LAK on r2SCAN geometries predicts that GaAlAs2 (P-4m2) with Mg on 3.12% of the Al sites (3.4×10²⁰ cm⁻³) (ordered alloy, periodic array of neutral dopants, at the undoped r2SCAN lattice, no spin-orbit coupling) (remark: not checked against measurements) has an impurity scattering potential for holes (rms matrix element times cell volume) at q = 0.48 Å⁻¹ and 0.17 eV from the valence band edge of 42 eV Å³.

LAK on r2SCAN geometries gives the F-43m GaP host with magnesium incorporated at 1.56% of the gallium lattice positions (3.9×10²⁰ cm⁻³) (periodic dopants in charge state q = 0, undoped lattice parameters from r2SCAN, w/o SOC) (remark: not checked against measurements) an impurity scattering potential for holes (rms matrix element times cell volume) at q = 0.50 Å⁻¹ and 0.20 eV from the valence band edge of 32 eV Å³.